First-principles data

According to hybrid DFT (HSE06), HfNi₃P₄PdZr₂ in Pm, No. 6 has a calculated band-gap energy of 0.0 eV.
According to PET-OMat-S (machine-learned potential), Al₃As₃InSb in P3m1, No. 156 has an E_form of -0.3 eV/atom.
At the MS-B86bl level, AuPt₅ in P4/mmm, No. 123 shows an average DOS within approximately ±0.2 eV of the Fermi level of 1.391 states/eV per atom.
According to SevenNet-l3i5 (machine-learned potential), Ba2SrCl6 in P-62m has a G_Hill of 13.69 GPa, a modulus of elasticity (Hill average) of 36.21 GPa, a c11 of 53.84 GPa, a c12 of 30.17 GPa, a c13 of 22.89 GPa and a c33 of 48.21 GPa.
According to r2SCAN+D3(BJ), S₅Se₃TaW₃ in Cm, No. 8 (+2% biaxial strain in the (100) plane) has a cell parameter a of 25.58 Å, a cell length b of 3.325 Å, a lattice parameter c of 5.759 Å, a density of 7.852 g cm⁻³, an average nearest-neighbor distance ⟨d_NN⟩ of 2.454 Å and a d_min(S–first shell) of 2.413 Å.
At the SCAN level, Al₂B₆Cd in P6/mmm, No. 191 shows a volume of 9 Å³/atom.
According to hybrid DFT (HSE06), CoCrTa₂ in P4/mmm, No. 123 has a c13 of 131.5 GPa, a c33 of 444.8 GPa, a c44 of 71.56 GPa, a Poisson's ratio (Voigt–Reuss–Hill average) of 0.333, a longitudinal wave velocity of the polycrystalline aggregate of 5.114 km/s and a polycrystalline transverse sound velocity of 2.558 km/s.
According to DFT (LDA), BiCsSr in P4/nmm, No. 129 (at 3 GPa) has a CBM effective mass of 0.18 m0.